Computed values

1. monoclinic MoTe2, p-type transport: r2SCAN+SOC (remark: The undoped crystal's own electrons and holes change the coefficient by 10 μV/K or more up to 10²⁰ per cm³ at 300 K, up to 10²¹ at 600 K and up to 10²¹ at 900 K, and the second set's often at heavier doping and lower temperature too. Those values, of which some even have their sign reversed, hang on the overlap, and on giving electrons and holes the same relaxation time. r2SCAN can close a real gap) Seebeck coefficient at 600 K (doping 1e+20 per cm³) 4 μV/K
2. Sc2Ir2Zn (space group C2/c), 193Ir Mössbauer effect: r²SCAN quadrupole splitting (Ir) -6.23 mm/s, field gradient Vzz (Ir) -39.0 ×10²¹ V/m², field gradient's asymmetry (Ir) 0.46
3. BiTe (space group P-3m1), n-type conduction: HSE06+SOC Seebeck coefficient at 900 K (doping 1e+18 per cm³) -34 μV/K, Seebeck coefficient at 900 K (doping 1e+19 per cm³) -38 μV/K
4. Cs2NpSnTe4 (space group P2/m): r2SCAN+rVV10 energy above hull 54 meV/atom
5. GaAlO3 (space group R32): r²SCAN (remark: signs depend on the cell's orientation) Pockels coefficient (r11) 0.14 pm/V
6. SrCoAs2 (space group P4/nmm): r2SCAN+SOC magnetic anisotropy constant 0.65 MJ/m³, magnetic anisotropy energy 0.34 meV per magnetic atom
7. Ag3HfF7 (space group Cm), Nb on Hf's site, in the growth that favours it most: r2SCAN with HSE06 band edges (remark: further charges may be stable) formation energy with Fermi level in mid gap 0.12 eV
8. HgSe (space group P63/m): r2SCAN+rVV10 field gradient Vzz (Hg) 49.1 ×10²¹ V/m², field gradient's asymmetry (Hg) 0.26, quadrupole coupling size (Hg) 460 MHz, highest NQR line (Hg) 232 MHz
9. Bi12GeO20 (space group I23), germanium self-interstitial: r2SCAN with HSE06 band edges zero phonon line (hole capture at charge +3) 1.84 eV, relaxation energy (hole capture at charge +3) 1.32 eV, mean phonon energy (hole capture at charge +3) 35 meV, classical barrier to nonradiative capture (hole capture at charge +3) 0.05 eV
10. CuSeO4 (space group P-1): r²SCAN rms displacement along one axis at 0 K (Cu) 0.045 Å, rms displacement along one axis at 0 K (Se) 0.038 Å, rms displacement along one axis at 0 K (O) 0.064 Å
11. Ba3CuRu2O9 (space group P21/m): r²SCAN mean field temperature 277 K, Curie Weiss temperature -203 K
12. Ba2IrSi (space group R3m): r2SCAN+rVV10 field gradient Vzz (Ir) 24.5 ×10²¹ V/m², field gradient's asymmetry (Ir) 0.00, quadrupole coupling size (Ir) 484 MHz, highest NQR line (Ir) 242 MHz